* Si (Fd-3m), ordered alloy with C on 1 of 32 Si sites, charge-neutral Si31C cell with I-43m symmetry, under [111] uniaxial tensile stress, remaining stresses zero: DFT (r2SCAN) (remark: past the peak, where the crystal may have given way) elastic strain energy per atom under a tensile strain of 13.1% 172.6 meV/atom
* GaN (P63mc), ordered alloy with Sc on 1 of 2 Ga sites, hexagonal wurtzite, P3m1-symmetric GaScN2 cell with no net charge, containing pure Sc (0001) atomic layers, stretched along [0001], free of lateral and shear stress: DFT (r2SCAN) elastic strain energy per atom under a tensile strain of 15% 151.5 meV/atom, elastic strain energy per atom under a tensile strain of 17.5% 201.9 meV/atom, elastic strain energy per atom under a tensile strain of 18.9% 230.7 meV/atom, elastic strain energy per atom under a tensile strain of 20% 253.9 meV/atom, elastic strain energy per atom under a tensile strain of 21.2% 279.7 meV/atom, elastic strain energy per atom under a tensile strain of 22.5% 304.7 meV/atom
* AlN (P63mc), wurtzite, (10-10)[0001] shear, all other stress components relaxed: DFT (r2SCAN) elastic strain energy per atom at a shear strain of 21% 170.6 meV/atom, elastic strain energy per atom at a shear strain of 24.5% 228.2 meV/atom